Calculated properties

| formula | space group | method | remark | wavenumber of the lowest-lying optical phonon at the Brillouin zone centre (negative if imaginary) [cm⁻¹] |
|---|---|---|---|---|
| Mg3MnO4 | I4/mmm | GGA-PBEsol | not the ground state | 205.7 |
| MnCo4Ge6 | I-42m | PET-OMat-S (machine-learned potential) | - | 75.23 |
| Y4Pd2Ag | R-3m | PET-OMat-S (machine-learned potential) | - | 70.16 |
| Ti4BiN2S | P-6m2 | PET-OMAD-S (machine-learned potential) | - | 66.52 |
| CaAuCuGe2 | I-4m2 | PET-OMAD-S (machine-learned potential) | - | 21.23 |
| HfPdZn2 | F-43m | SevenNet-0 (machine-learned potential) | - | 84.62 |
| MgScCu2 | P6_3/mmc | GGA-PBEsol | - | 99.09 |
| In2GaP2As | Cm | PET-OMAD-S+D3(BJ) (machine-learned potential) | - | 54.28 |
| In2Ga2STe3 | R3m | GGA-PBEsol | - | 44.69 |
| HgGeS | P3m1 | GGA-PBEsol | - | 23.63 |
| ScTi4Rh5 | P4/mmm | PET-MAD-S 1.6 (machine-learned potential) | - | 46.56 |
| Fe5Pt4Ni | Pmmm | PET-OMat-S (machine-learned potential) | - | 48.04 |